Compound  Symmetry  System  Functional  Result
Gd2W2O9  P21/c  -  r2SCAN+U  theoretical minimum direct energy gap 3.76 eV
NbO5As  P4/n  -  DFT-HSE06  theoretical minimum direct energy gap 4.94 eV; theoretical SOC-corrected band gap 4.71 eV
FeCa2O4  Cmce  neutral iron vacancy, Fe-rich  r2SCAN+U  energy of formation 6.17 eV
NiMnP2  Pmc2_1  -  DFT-r2SCAN  largest atom-resolved magnetic moment 1.96 Bohr magnetons; magnetisation μ0M 0.00 T; modulus of the electron spin polarization P(EF) 0.00 %; energy gain of the FM state over the most stable alternative spin configuration -56 meV per magnetic atom